CaLaCu2Si4 (Amm2) by HSE12 → density of states within about 0.2 eV of the Fermi level 0.236 states/eV per atom
NiCu5Al4 (P3m1) by DFT-PBEsol → density of states within about 0.2 eV of the Fermi level 0.477 states/eV per atom, spin polarisation near the Fermi level -8.10 %, largest spin moment on one atom 0.194 μB